With HSE06 hybrid DFT, we obtain for substitutional S on the O site in beta-gallium(III) oxide (charge +3, spin 1/2, on the O site with 3 Ga at a mean 1.91 Å, about C1 symmetry, nucleus: O with 3 Ga at 1.86 to 1.98 Å, 2.7 Å from the atom with the most spin) (remark: this charge is never the stable one) a ¹⁷O isotropic hyperfine coupling constant of -17.0 MHz, a ¹⁷O anisotropic hfi parameter (A∥ − a)/2 of -12.0 MHz, a nuclear quadrupole coupling constant of ¹⁷O of 4.16 MHz, an EFG asymmetry parameter η of 0.84, a spin density integrated over the atom's Voronoi cell of 0.071 electrons and a N_s↑ − N_s↓ in the atom's PAW sphere of 0.003 electrons.

With DFT-LDA, we obtain for bilayer of CdI2-type ZnBr2 on ZrS2 in parallel AbC AbC stacking (sites lettered from the bottom) (stacking sequence read from the bottom up, capital letters denote anions, lattice-matched by strain) (remark: not checked against measurements) a valence band maximum with respect to the top-surface vacuum level of -6.415 eV and a conduction band minimum relative to the top vacuum level of -5.415 eV.

Calculations on Pd on Si's site in beta-Si3N4 (P63/m) (charge +1, spin 1/2, about Cs symmetry, nucleus: Si with 4 N at 1.71 to 1.75 Å, 3.13 Å from the atom with the most spin) with r2SCAN on HSE06 geometries yield a spin density integrated over the atom's Voronoi cell of 0.003 electrons.

With r2SCAN+rVV10, we obtain for Ni_5/CoSi2(111) (bare, Si-Co-Si-terminated) (minimum-energy configuration found, non-reacted with the surface) (remark: this method missed its lab check; a larger cell may hold a lower, longer shape; rests on an intact structure that is metastable against reacting with the surface; the flat form isn't level) a binding energy per atom relative to isolated adatoms (positive = bound) of -0.78 eV, a detachment energy of one atom to an isolated adatom of -2.00 eV, a per-atom energy with the bulk metal as zero of -0.12 eV, an energy released per atom on forming the adsorbed cluster from free gas-phase atoms (positive if exothermic) of 4.97 eV and an energy to split into supported clusters of 3 and 2 atoms of -0.31 eV.

With DD-PBE0 on HSE06 geometries, we obtain for a complex of substitutional Zr on the Si site and substitutional Zr on the Si site in α-quartz silica (No. 154) (charge -1, spin 1/2, about C1 symmetry, nucleus: Zr with 4 O at 1.93 to 1.97 Å, part of the defect, 3.06 Å from the atom with the most spin) (remark: a lower, rearranged state exists) a spin density integrated over the atom's Voronoi cell of 0.258 electrons.

With r2SCAN meta-GGA, we obtain for the As knock-on in aluminum arsenide (No. 216) (PKA coordinated by 4 Al, 144-atom supercell, 0 K, recoil direction [0.17 -1 0.01], 48° from the direction to a bonded neighbor, impact parameter 1.6 Å with the Al atom 4.4 Å ahead, single trajectory, PKA energy 17.2 eV) (remark: not checked against measurements) a total formation energy of the relaxed residual defects of 7.84 eV.

Calculations on the reaction Cu(acac)2 → Cu(acac)* + acac* (dissociative adsorption) on clean Co(0001) (0.84 nm² surface cell) with r2SCAN+rVV10 (remark: crowded by its periodic images; the saddle covers only a later part of the step) yield a R(Cu-O) in the transition-state geometry, shorter of the two bonds broken of 2.18 Å, a transition-state interatomic distance of the Cu–O bond broken in the reaction, larger of two values of 2.33 Å and a lower bound on the imaginary mode frequency at the first-order saddle point of 33 1/cm.

With PBEsol on HSE06 geometries, we obtain for In on Ga's site next to Mn on Ga's site in wurtzite GaN (P63mc) (charge 0, spin 2, about Cs symmetry, nucleus: In with 4 N at 2.10 to 2.14 Å, part of the defect, 3.18 Å from the atom with the most spin) a ¹¹⁵In nuclear quadrupole coupling constant of -52.0 MHz and a spin density integrated over the atom's Voronoi cell of 0.007 electrons.

With rev-vdW-DF2, we obtain for the band of the S-H stretch of weakly hydrogen-bonded SH bonded to Ge (2 modes per cell) at the reacting site before the step S-H* + MoO2Cl2 → S-MoO2Cl* + HCl on Ge(100)-(2×1) with coadsorbed SH and H (one pair per dimer, all SH along one edge of the dimer row) (cell area 1.3 nm²) a bond length averaged over the stretching bonds of 1.362 Å.

Calculations on a Si dangling bond with three C back bonds near the interface of SiO2 on 4H-SiC{0001} polar faces (0.8 Å into the 4H-SiC from interface 1, the Si face, (0001), of 4H-SiC against SiO2, total charge 0, reaction: Si-H + H′2 → Si-H′ + HH′) with HSE06 hybrid DFT (remark: one path at one site in one model; an end point may not be fully relaxed; the reactants have a lower arrangement; this method missed its lab check) yield an E_IS − [E(neutral passivated site) + E(H2, gas)] of 0.19 eV.

With LAK on r2SCAN geometries, we obtain for ZnSe (space group F-43m) doped with 3.4×10²⁰ cm⁻³ As occupying 1.56% of the Se sublattice (periodic dopants in charge state q = 0, undoped lattice parameters from r2SCAN, w/o SOC) (remark: not checked against measurements; its carriers are neither clearly free nor bound; the valence band edge is ill-defined) an energy shift on doping of the lowest component of the split valence band maximum in the minority-spin channel of -0.147 eV, a VBM spectral weight in the lowest of its split levels (minority spin) of 41 %, a ΔE on doping, 2nd-lowest split VBM level (minority spin) of 0.191 eV and a spectral weight of the 2nd-lowest sublevel of the split VB edge for minority spin of 58 %.

With HISS, we obtain for V_O defect in the interface region of SiO2 on Si(001) (0.0 Å into the Si from interface 1, total charge 0, reaction: among the atoms of Si-Si + HCl, a step that breaks Si-Si and Cl-H and forms Si-H, Si-H and Si-Cl) (remark: one path at one site in one model; not checked against measurements) a reaction energy (negative = exothermic) of 0.64 eV.

Calculations on the short-circuited VN(111)/Pca2_1-Hf0.5Zr0.5O2(001)/VN(111) heterostructure with each electrode terminated by its N plane (film thickness 8 cation planes, ordered cation arrangement, misfit strain taken up by rock-salt VN, sharp interfaces, no domain walls, P measured from cubic fluorite) with PBEsol with a finer k-mesh on r2SCAN+rVV10 geometries (remark: the same calculation in HSE06 missed its lab check; an electrode reconstructed; sensitive to spin) yield an electron injection barrier at the electrode from which the polarization points away of 1.53 eV, an E_C − E_F at the interface that the polarisation points towards of 2.95 eV and a hole Schottky barrier height with polarization pointing toward the interface of 1.15 eV.

With r2SCAN with HSE06 band edges, we obtain for substitutional Ni on the Nb site in ferroelectric lithium niobate (remark: less sure for a partly filled d or f shell; a charge may not be stable; the host's gap is unsure; this method missed its lab check) a (1-/2-) defect level above the top of the valence band of 2.25 eV, a (1-/2-) defect level below the bottom of the conduction band of 2.78 eV, a (2-/3-) defect level above the top of the valence band of 2.28 eV and a (2-/3-) defect level below the bottom of the conduction band of 2.75 eV.

With r2SCAN+rVV10, we obtain for the reaction MoCl5 → MoCl4* + Cl* (dissociative adsorption) on clean Pt(111) (1.07 nm² surface cell) (remark: not checked against measurements; its electronic state is in doubt) an E_ads before reaction (negative = bound) of -3.28 eV and a ΔE_rxn from the separated reactants to the product of -3.42 eV.

With rev-vdW-DF2 on r2SCAN+rVV10 geometries, we obtain for the reaction Si-O + HF → Si-F + H-O of one molecule with one Si-O bond in non-crystalline Na2Si2O5 (one typical bond, r = 1.61 Å, θ(Si–O–Si) = 162°, nearest neighbors of attacked Si: 4 O, of leaving O: 2 Si) (remark: not checked against measurements; a learned potential made the glass; other bonds change too; the search is unsure in glasses with a metal) an initial-state energy (molecule next to the bond) referenced to the free gas and the bare glass of 0.05 eV.